Simulation summary

* elemental ruthenium (#194), Os_Ru at the unstable stacking fault along the 1/3[-12-10] slip path on (10-10): r2SCAN (remark: not checked against measurements) segregation energy at the site closest to the fault plane (negative = bound) 0.071 eV, segregation energy at the lowest-energy site near the fault (negative = bound) -0.010 eV
* metallic silver (#225), substitutional Ni on the Ag site at the (111) intrinsic stacking fault: RPBE on r2SCAN geometries (remark: not checked against measurements) segregation energy at the site closest to the fault plane (negative = bound) 0.021 eV, segregation energy at the lowest-energy site near the fault (negative = bound) 0.001 eV
* copper (#225), substitutional Ca on the Cu site at the (111) intrinsic stacking fault: RPBE on r2SCAN geometries (remark: not checked against measurements) segregation energy at the site closest to the fault plane (negative = bound) -0.068 eV
* Al3Sc (Pm-3m), Mg on Sc's site at the coherent twin boundary on (111), a mirror twin: RPBE on rescaled r2SCAN geometries (VASP) (remark: not checked against measurements) segregation energy at the site closest to the fault plane (negative = bound) -0.098 eV
* iridium (#225), Pt_Ir at the unstable stacking fault along the 1/6[11-2] slip path on (111): RPBE on r2SCAN geometries (remark: not checked against measurements) segregation energy at the site closest to the fault plane (negative = bound) -0.156 eV
* W (Im-3m), Cd on W's site at the top of the slip by 1/2[1-11] on (110): PBEsol on r2SCAN geometries (remark: not checked against measurements; the reference site may not be converged) segregation energy at the site closest to the fault plane (negative = bound) -0.875 eV
* elemental silicon (#227), substitutional In solute on the Si site at a coherent (111) twin boundary, charge -1: r2SCAN (VASP) (remark: not checked against measurements) segregation energy at the site closest to the fault plane (negative = bound) -0.071 eV
* Co/Si-terminated CoSi(100) with one Co atom 0.1 Å below the surface replaced by Ta: RPBE on rescaled rev-vdW-DF2 geometries (remark: the same calculation in rev-vdW-DF2 missed its lab check on pure metals) ΔE_seg (this site minus the equivalent site at 4.3 Å depth) -0.94 eV